Computed values

Task: estimate the PBEsol on HSE06 geometries result for S at the N position neighboring a vacancy on the N sublattice in wurtzite AlN (P63mc, hexagonal) (charge -1, spin 1/2, about C1 symmetry, nucleus: Al with 3 N at 1.93 to 1.95 Å, 2.91 Å from the atom with the most spin).
Answer: quadrupole coupling constant C_Q(²⁷Al) -4.60 MHz and Voronoi atomic spin population ρ 0.137 electrons

Q: What does r2SCAN on HSE06 geometries give for C at the O position neighboring C at the O position in corundum (Al2O3) (charge +1, spin 1/2, about C1 symmetry, nucleus: Al with 5 O at 1.84 to 2.02 Å and 1 C at 2.10 Å, 3.0 Å from the atom with the most spin)?
A: The quadrupole coupling constant C_Q(²⁷Al) is -3.37 MHz and the Voronoi atomic spin population ρ is 0.068 electrons.